| formula | system | theory | remark | core-level C 1s binding-energy shift (relative to C bonded to 3 H and C in gaseous acetone) [eV] |
|---|---|---|---|---|
| dehydrated amorphous SiO2 with strained, exposed Si sites and 1.4 free OH/nm² | C atom (in C3H6O; bonded to 3 H and C; 0.2 Å above the adsorbate-free surface's top heavy atom) of reacted acetone (inserted into a surface Si-O bond), coverage 0.69 per nm² | PBEsol ΔSCF on r2SCAN+rVV10 geometries | not checked against measurements; one small patch, and a learned potential made the glass; the surface is metastable, as it has a lower form; other products may be lower | -0.62 |